Simulation summary

r²SCAN run on LaAlB₂O₆ in R3̄ finished: hole effective mass (harmonic mean over directions) = 2.495 m₀
mBEEF run on C₁₀H₈BrNO₂S in P1̄ (remark: doubtful) finished: hole effective mass (harmonic mean over directions) = 3.206 m₀
optB88-vdW run on rock-salt zinc(II) oxide in Fm3̄m finished: computed bandgap = 1.12 eV [measured: ZnO (phase not stated): band gap 3.2 eV (near room temperature)]
rev-vdW-DF2 run on SnSi₃Sb₄S₄ in P1 finished: hole effective mass (harmonic mean over directions) = 0.659 m₀